Calculated properties

Formula & Symmetry & Case & Method & Remark & Ionisation energy [eV] \\
\hline
(110) ZnLiNaSe2 surface & C2/m & slab thickness = 15.2 Å & optPBE-vdW & - & 5.3 \\
InGaSTe & - & sheet & TASK & doubtful & 5.3 \\
Ga4TeSeS2 & - & 2D form & MS1 & doubtful & 5.4 \\
HfTeH2 & R3m & (11-20) surface, 5.3 Å film & sX-LDA & - & 5.4 \\
MgBeZnTe3 & P3m1 & (11-20) surface, 6.4 Å film & MS0 & - & 5.7 \\
(010) YS2 surface & C2/m & slab thickness = 8.5 Å & DFT (LDA) & - & 5.1 \\
(110) RbCs2AsF6 surface & Fm-3m & slab thickness = 13.3 Å & DFT (PBEsol) & - & 5.1 \\
LuSbI6 & C2 & 2D form, 1-layer-thick film & DFT (LDA) & - & 6.4 \\